Simulation summary

## trigonal WPtS₃Te [P3m1]
rev-vdW-DF2 results
DOS near E_F (about ±0.4 eV): 0.459 states/eV per atom

## GdN, (001)-oriented film, about 12 Å thick, with Y for the outermost Gd
LDA results
E_vac − E_F: 3.31 eV

## orthorhombic Hg₃ZnS₄ [Amm2]
GGA-PBEsol results
D_calc: 6.930 g/cc
average nearest-neighbor distance: 2.439 Å
cell parameter a: 4.051 Å
b lattice parameter: 8.143 Å
cell parameter along the c axis: 11.55 Å
average bond length from Hg to its 4 closest atoms: 2.536 Å

## hexagonal Mn₄Sb₃As [P-6m2]
r²SCAN results
remark: doubtful: it includes the strain energy of another functional's geometry
formation energy: -0.26 eV atom⁻¹

## Ag [R-3m], (0001) surface, 7.1 Å film
r²SCAN results
remark: doubtful
E_vac − E_F: 4.48 eV
lab value: Ag (Fm-3m): work function = 4.74 eV

## rhombohedral Al₂O₃(11-20) [R-3], 9.6 Å film
HSE06@PBE results
E_vac − E_CBM: 3.18 eV
lab value: Al2O3 (phase not stated): electron affinity = 1.35 eV

## rhombohedral Ti₂NbTa₂C₅ [R3m]
r²SCAN results
DOS near E_F (about ±0.4 eV): 0.294 states/eV per atom

## monoclinic Zn₈S₄Se₃Te [Pm]
GGA-PBE results
average bond length from Zn to its 4 closest atoms: 2.448 Å

## cubic ReSTe [F-43m]
RPBE results
theoretical E_gap (HOMO-LUMO): 0.099 eV

## GaAlN2 [P3m1], Si substituting for Ga, 1 in 9
LDA results
theoretical maximum gap around the Fermi energy: 3.085 eV
theoretical E_gap (HOMO-LUMO): 0.000 eV

## CoCu₂, (001)-oriented film, about 11 Å thick, with Ru for the outermost Cu
BLYP results
theoretical band gap E_g: 0.00 eV

## tetragonal RuIr(110) [P4/mmm], 5.7 Å film
GGA-PBE results
E_vac − E_F: 5.13 eV